Simulation summary

Within TPSS, ordered GeSe0.5Te0.5 [Pm] (remark: doubtful: it includes the strain energy of another functional's geometry) is found to have a configurational energy relative to the ordered R3m structure containing 40% unlike pairs of 3.921 meV per atom.
Within SevenNet-l3i5 (machine-learned potential), BaSrLa2N2O2 [R3m] (R3m order with 10% unlike pairs) is found to have a configurational energy relative to the ordered R3m structure containing 40% unlike pairs of 46.56 meV per atom.
Within PBEsol+D3, ordered Mg0.25Hg0.5Zn0.25Te [R3m] (R3m order with 10% unlike pairs) (remark: doubtful: it includes the strain energy of another functional's geometry) is found to have a configurational energy relative to the ordered R3m structure containing 40% unlike pairs of -4.607 meV per atom.
InBiSe2 [Cm] was studied in LDA (remark: doubtful: it includes the strain energy of another functional's geometry), where its configurational energy relative to the ordered R3m structure containing 40% unlike pairs equals -46.67 meV per atom.